DFT results

[N12] PtCu5Ni (space group P1) (remark: doubtful: it includes the strain energy of another functional's geometry): PtNi6–PtCu6 mixing energy (R-3 endmembers as reference) = -1.240 meV per atom